With r²SCAN, we obtain for Ba1 Be1 Ca1 Sb2 (Cmc21) ((100) plane strained biaxially by +1.6%) an energy relative to the unstrained cell of 3.393 meV/atom and a mean in-plane stress, positive in tension of 1.104 GPa.
Calculations on Hg2 Mg1 Mn2 Te5 (Imm2) with AM05+U (remark: not the ground state) yield a calculated band gap of 0.44 eV.
Calculations on Ag2 Se3 Si1 (Cmc21) with PET-OMAD-S (machine-learned potential) yield a shear modulus (Hill average) of 13.86 GPa, a Young's modulus (Hill average) of 37.99 GPa, a Poisson's ratio (Hill average) of 0.370, a longitudinal speed of sound in a polycrystal of 3.478 km/s, a transverse speed of sound in a polycrystal of 1.578 km/s and an elastic Debye temperature of 183.9 K.
Calculations on CsKFeGeTe4 (I222) with PET-OMat-S (machine-learned potential) yield a volume of 37.1 Å³/atom.
Calculations on Ca2CuGa (Fm-3m) with HSE06 yield a lowest optical phonon at the zone centre (negative if imaginary) of 57.39 cm⁻¹.
Calculations on Mo3GeSi2 (P4/mmm) (on the lattice of Ru3GeSi2) with GGA-PBEsol yield a resistivity times mean free path, ρλ (along c) of 5.828 10⁻¹⁶ Ω m².
With LDA, we obtain for Ba1 Si2 (P6/mmm) (uniaxially strained by -1% along [11-20]) a calculated band gap of 0.00 eV. Measurements on unstrained Ba1 Si2 (Pnma) find a band gap of 1.3 eV.
With r²SCAN, we obtain for Ga2Al2N3P (P3m1) (+2.4% uniaxial strain along [1-100], other dimensions held) a density of states within about 0.2 eV of the Fermi level of 0.036 states/eV per atom, an energy relative to the unstrained cell of 6.248 meV/atom and a uniaxial stress, positive in tension of 6.392 GPa.